Simulation summary

r²SCAN gives ordered AlSi0.25Ge0.75P [Cm] an average nearest-neighbor distance around Si (CN = 4) of 2.411 angstrom and an average nearest-neighbor distance around Ge (CN = 4) of 2.409 angstrom. r²SCAN predicts that ordered Si0.625Ge0.375 [Cm] has an average nearest-neighbor distance around Si (CN = 4) of 2.385 angstrom and an average nearest-neighbor distance around Ge (CN = 4) of 2.397 angstrom. HSE06 predicts that CdAlSiN3 [P21] has an average nearest-neighbor distance around Si (CN = 4) of 1.753 angstrom. HSE06 gives Ge1 In1 O7 Si1 Y1 [P1] an average nearest-neighbor distance around Si (CN = 4) of 1.635 angstrom. r²SCAN predicts that ordered Sn0.2Si0.8 [C2/m] has an average nearest-neighbor distance around Si (CN = 4) of 2.426 angstrom.